| Formula | Space group | Theory | Result |
|---|---|---|---|
| NaGeBi | P6_3mc | r²SCAN | crystallographic density Dx 5.703 g/cc; average nearest-neighbour interatomic distance 2.908 Å; cell parameter a 4.165 Å; c-axis length 11.81 Å; Na-site bond length averaged over the 13 nearest neighbours 3.705 Å |
| Ba2ULi2S5 | C2/m | optB88-vdW+U+SOC | magnetic moment per atom 0.16 μB per atom |